Formula	Case	Method	Remark	⁷¹Ga quadrupole coupling constant (C_Q) [MHz]
amorphous In-Ga-Zn-O (In:Ga:Zn = 1:1:2)	Ga atom (bonded to 4 O; 3.41 Å from the defect) at interstitial H (charge -1; as H on metal; nearest metals Ga at 1.6 Å, Ga at 2.4 Å, In at 2.4 Å, Zn at 2.5 Å and Zn at 3.2 Å)	LAK on r²SCAN geometries	such values missed their lab check; a learned potential made the glass; usually not the lowest form at this charge; the sign means little, as η is near 1	-8.3